Computed values

Li2EuGeS4 (I-42m), (100) surface, 16.2 Å film / DFT (r2SCAN) / maximum spin magnetic moment on a single atom 6.914 μ_B
Mg4Cu5Zn (P4/mmm) / SOGGA / near-Fermi-level density of states (DOS, window half-width ≈ 0.4 eV) 0.285 states/eV per atom
ScGa5Al2N8 (No. 8), substitutional tin impurity at the gallium site (SnGa) (site 5 of 5), substitution level 1/10 / DFT (r2SCAN) / ΔE_sub 3.40 eV
Pt3Ni4 (No. 71) / DFT (r2SCAN) / V/N 12.8 Å³ per atom
Sn2ZrF8 (C2/m), sheet, 1 layer / DFT (LDA) (remark: doubtful: it includes the strain energy of another functional's geometry) / formation energy per atom -3.08 eV atom⁻¹
Ti2WCu (No. 123), neutral copper-site vacancy (VCu), relative to the pure elements, supercell of 32 atoms / DFT (r2SCAN) / formation enthalpy 1.54 eV
Al5NAs4 (No. 8), (010)-oriented surface, 5.8-Å-thick slab / vdW-DF3-opt2 (remark: doubtful: it includes the strain energy of another functional's geometry) / surface energy per unit area 0.88 J/m2
VTa4NbC6 (No. 156), neutral tantalum-site vacancy (v_Ta) (site 1 of 4), supercell size: 48 atoms / r2SCAN+SOC / near-Fermi-level density of states (DOS, window half-width ≈ 0.4 eV) 0.329 states/eV per atom
Co2AlSi2 (No. 164), substitutional manganese impurity at the aluminum site (MnAl), substitution level 1/6 / MACE-MPA-0 (machine-learned potential) / ΔE_sub 0.85 eV
MnHgSe2 (No. 166) / DFT (r2SCAN) / unit cell dimension a 3.545 Å / c 26.76 Å / density ρ 7.072 g/cm³ / avg. NN distance r_NN 2.749 Å / shortest interatomic distance d_min 2.484 Å
Ta4NbW11 (No. 115), neutral tungsten-site vacancy (VW) (site 3 of 7), relative to the pure elements, supercell of 32 atoms / DFT (PBEsol) / formation enthalpy 4.92 eV
Fe4Co3PtNi2 (No. 99) / MACE-MPA-0 (machine-learned potential) / formation energy per atom -0.02 eV atom⁻¹
Pb4O2SBr2 (No. 12), freestanding sheet, 1 monolayer / r2SCAN+rVV10 / hole effective mass m_h* harmonically averaged over directions 0.592 mₑ
K2PdF3Br (Amm2), (010) surface, 9.9 Å film / hybrid DFT (HSE06) / surface energy per unit area 0.31 J/m2
4Hb-TaS2, substitutional magnesium impurity at the tantalum site (MgTa) (site 1 of 2), substitution level 1/12 / DFT (r2SCAN) / near-Fermi-level density of states (DOS, window half-width ≈ 0.4 eV) 0.434 states/eV per atom
Ni4Au2Sn7, (001) slab, approximately 8 Å thick, indexed in the ordered unit cell, with Si on the outermost Sn sites / DFT (PBEsol) / near-Fermi-level density of states (DOS, window half-width ≈ 0.2 eV) 0.575 states/eV per atom
Hf6SnC (No. 148) / PET-OMAD-S (machine-learned potential) / arithmetic mean of the Voigt and Reuss shear moduli 63.23 GPa / E_VRH 160.6 GPa / C11 197.6 GPa / C12 72.53 GPa / C13 73.04 GPa / C33 214.2 GPa
TaCu5 (No. 123), (101)-oriented surface, 10.5-Å-thick slab / DFT (PBEsol) / surface energy per unit area 2.12 J/m2
TaNb2Se3 (No. 155) / MS2 (remark: doubtful: it includes the strain energy of another functional's geometry) / formation energy per atom -0.53 eV atom⁻¹
Ru5Pt4 (No. 139) / DFT (PBEsol) / B_0 317 GPa
Ga7Te10 (No. 155), substitutional carbon impurity at the gallium site (CGa) (site 1 of 3), substitution level 1/14 / DFT (PBEsol) / calculated largest energy gap near the Fermi level 0.512 eV / calculated energy gap between occupied and unoccupied states 0.000 eV
GaAlN2 (No. 156) / hybrid DFT (HSE06) / calculated largest energy gap near the Fermi level 3.884 eV / calculated energy gap between occupied and unoccupied states 3.884 eV
Sc4RhAu2Ag (R-3m), (11-20) surface, 7.1 Å film / DFT (PBEsol) / near-Fermi-level density of states (DOS, window half-width ≈ 0.2 eV) 0.743 states/eV per atom
RuCoPbO6 (No. 149), (11-20)-oriented surface, 10.1-Å-thick slab / DFT (r2SCAN) (remark: doubtful) / avg. NN distance r_NN 1.856 Å / film thickness (nucleus to nucleus) 10.85 Å / shortest interatomic distance d_min 1.657 Å
NbRu2Ni (P4/mmm), Hf substituting for Nb, 1 in 8 / DFT (PBEsol) / ΔE_sub -0.32 eV
Hf2Mo2C3 (No. 12), (001)-oriented surface, 15.6-Å-thick slab / hybrid DFT (HSE06) (remark: doubtful: it includes the strain energy of another functional's geometry) / surface energy per unit area 2.43 J/m2
CaPt2 (No. 194), neutral calcium on the platinum site (CaPt) (site 1 of 2), supercell size: 36 atoms, chemical potential limit: Pt-rich / r2SCAN+SOC (remark: doubtful: it includes the strain energy of another functional's geometry) / formation enthalpy 3.29 eV
ScAgTe2 (No. 113), (001)-oriented surface, 13.7-Å-thick slab / hybrid DFT (HSE06) / ionization potential 5.49 eV
Ni5Cu2 (No. 12) / EAM (force field) / Θ_D (elastic) 446.6 K
Sc2NO (No. 166) / optB88-vdW / near-Fermi-level density of states (DOS, window half-width ≈ 0.4 eV) 0.269 states/eV per atom
Ag2GaSnSe4 (No. 82), substitutional lithium impurity at the silver site (LiAg) (site 1 of 2), substitution level 1/10 / optB86b-vdW (remark: doubtful: it includes the strain energy of another functional's geometry) / ΔE_sub -1.90 eV
Nb8Pt (No. 139), (100)-oriented surface, 9.7-Å-thick slab / DFT (r2SCAN) / avg. NN distance r_NN 2.725 Å / film thickness (nucleus to nucleus) 7.926 Å / shortest interatomic distance d_min 2.562 Å